Calculated properties

layered hexagonal (held flat) AlN with Mg on 16.7% of the cation sites and Si on 16.7% of the cation sites, clamped to the wurtzite phase's (0001) plane at +2% biaxial strain, one quasi-random Al32Mg8Si8N48 cell | r2SCAN+rVV10 | effective coordination number (ECN) of N 3.8 | average bond length of N 1.860 Å